formula, space group, system, method, remark, formation energy [eV]
SnPt3Se8, P2/m, "neutral Pt vacancy (site 2 of 3), 24-atom cell, from the pure elements", HSE06+D3(BJ), doubtful: it includes the strain energy of another functional's geometry, 4.17
Al2AsSb, Pmm2, "neutral H interstitial, 48-atom cell, from the pure elements", DFT-LDA, doubtful: it includes the strain energy of another functional's geometry, 0.93
orthorhombic calcium hydride, -, "neutral He interstitial, 24-atom cell, Ca-rich", TPSS, doubtful: it includes the strain energy of another functional's geometry, 1.39
antimony phosphide (SbP), R3m, "neutral P vacancy, 32-atom cell, Sb-rich", HSE06+D3(BJ), doubtful: it includes the strain energy of another functional's geometry, 1.85
In5Al, Cmmm, "neutral Al vacancy, 36-atom cell, Al-rich", r2SCAN meta-GGA, "doubtful: the cells may differ in a second way, such as a distortion that only some of them made, so their differences needn't come from the stated change", -0.54
Sn3GeO8, C222, "neutral Sn vacancy (site 1 of 2), 36-atom cell, from the pure elements", HSE06 hybrid DFT, doubtful: it includes the strain energy of another functional's geometry, 12.38
SnTeS4, -, "neutral Te vacancy in a sheet, 36-atom cell, from the pure elements", r2SCAN+SOC, -, 2.97
BaAu2O2, I4_1/amd, "neutral O vacancy, 30-atom cell, from the pure elements", HSE06 hybrid DFT, -, 2.11
Na2PbGeSe4, Cm, "neutral Na vacancy, 32-atom cell, from the pure elements", SG4, doubtful: it includes the strain energy of another functional's geometry, 2.51
TiIrCo2, P4/mmm, "neutral Ti vacancy, 32-atom cell, from the pure elements", PET-OMat-S (machine-learned potential), -, 4.42
MgFeRh4Al2, P4/mmm, "neutral Fe vacancy, 32-atom cell, from the pure elements", HSE06 hybrid DFT, doubtful: it includes the strain energy of another functional's geometry, 3.14
RhCoZnAl, F-43m, "neutral Zn vacancy, 32-atom cell, from the pure elements", r2SCAN meta-GGA, -, 2.62
Sc4SiAsS2, P2/m, "neutral Si vacancy, 32-atom cell, from the pure elements", HSE06 hybrid DFT, doubtful: it includes the strain energy of another functional's geometry, 1.93
Hf2Pd, Fd-3m, "neutral Pd vacancy, 24-atom cell, Pd-rich", r2SCAN+SOC, -, 3.12
Ga3AlPAs3, Pc, "neutral Ga interstitial, 32-atom cell, from the pure elements", DFT-LDA, doubtful: it includes the strain energy of another functional's geometry, 1.98
BaAu2SiSe4, I222, "neutral Ba vacancy, 32-atom cell, from the pure elements", r2SCAN+D3(BJ)-ATM, -, 6.47
Nb2WCrC2, P4mm, "neutral W vacancy, 24-atom cell, from the pure elements", HSE06 hybrid DFT, doubtful: it includes the strain energy of another functional's geometry, 3.43
Pd5Au2Cu, I4/mmm, "neutral Cu vacancy, 32-atom cell, from the pure elements", PET-OMAD-S (machine-learned potential), -, 1.30
Ca3Pd2, R-3, "neutral Pd-on-Ca antisite (14-fold site), 30-atom cell, Ca-rich", HSE06 hybrid DFT, doubtful: it includes the strain energy of another functional's geometry, 1.63
HfGe5N8, R-3m, "neutral N vacancy (next to 3 Ge and 1 Hf), 28-atom cell, from the pure elements", DFT (PBEsol), -, 1.46
YRuPdSi2, I-4m2, "neutral Y antisite on the Ru site, 25-atom cell, from the pure elements", DFT (PBEsol), -, 1.66
MnIr3, Pm-3m, "neutral Mn antisite on the Ir site, 32-atom cell, Ir-rich", DFT (PBEsol), doubtful, 0.31
MgIr2In, P4/mmm, "neutral Ir antisite on the In site, 32-atom cell, from the pure elements", r2SCAN+SOC, -, 1.44
Mg3Zn4S2Se5, R3m, "neutral S interstitial, 42-atom cell, from the pure elements", HSE06 hybrid DFT, doubtful: it includes the strain energy of another functional's geometry, 1.38
In5As2Sb3, Cm, "neutral H interstitial, 30-atom cell, from the pure elements", r2SCAN meta-GGA, doubtful, 1.33
Ru2Cu7Al3, P3m1, "neutral Cu vacancy (next to 3 Al and 8 Cu), 36-atom cell, from the pure elements", HSE06 hybrid DFT, doubtful: it includes the strain energy of another functional's geometry, 0.24
orthorhombic La2CoO4, -, "neutral Co vacancy, 28-atom cell, from the pure elements", BEEF-vdW, doubtful: it includes the strain energy of another functional's geometry, -0.49
IrRh2CoO8, Cmmm, "neutral Rh vacancy, 24-atom cell, from the pure elements", DFT-LDA, doubtful: it includes the strain energy of another functional's geometry, 5.20
Sr2MgRh4Ge3, P-4m2, "neutral Ge vacancy (5-fold site), 30-atom cell, from the pure elements", MACE-MPA-0 (machine-learned potential), -, 3.06
Ti3FeS6, P-31c, "neutral Ti vacancy (site 2 of 2), 40-atom cell, from the pure elements", MACE-MPA-0 (machine-learned potential), -, 4.00
lead polonide (PbPo), Fm-3m, "neutral H interstitial, 32-atom cell, Po-rich", vdW-DF-cx, doubtful: it includes the strain energy of another functional's geometry, 1.52
Sn7SiGe8, P1, "neutral Ge vacancy (site 2 of 8), 32-atom cell, from the pure elements", SevenNet-l3i5 (machine-learned potential), -, 0.55